Ga4SeSTe4 (space group P1) was studied in HSE06 (remark: doubtful: it includes the strain energy of another functional's geometry), where its ΔE_mix vs. Cc Ga2SeTe2 and Cc Ga2STe2 equals 0.509 meV atom⁻¹.